First-principles data

Formula; Space group; Method; Remark; Formation energy [eV/atom]
NbNa2CsSe4; I-42m; LDA; -; -0.99
Mo5W4Nb; P4/mmm; PET-OMat-S (machine-learned potential); -; -0.04
TaGe2; P6222; r²SCAN; -; -0.19
PtSr3; P6322; MACE-MPA-0 (machine-learned potential); -; -0.55
ReAg2Cl6; Fm-3m; PBEsol; -; -0.33
Fe2Ti2Zr2As3; Imm2; HSE06; doubtful: it includes the strain energy of another functional's geometry; -0.84
Sc3GaAlSb5; Imm2; r²SCAN; -; -0.42
Ga2AuSb3As6; P3m1; rev-vdW-DF2; -; 0.08
Pd8Co2MnFe; P-31m; HSE06; doubtful: it includes the strain energy of another functional's geometry; -0.31
Ga2InAg3Se6; I-4; HSE06; -; -0.57
BaYAlO4; I4mm; PBEsol; -; -3.19
Ru2LaSrGe2; P4mm; PBEsol; -; -0.57
Ni5GeAs; P4/mmm; PBEsol; -; -0.30
Rh3CuZn4; Cmcm; r²SCAN; -; -0.41
BaTl4Sb2; C2/m; r²SCAN; doubtful: it includes the strain energy of another functional's geometry; -0.30
GaCaNO; Pca21; PBEsol; -; -1.67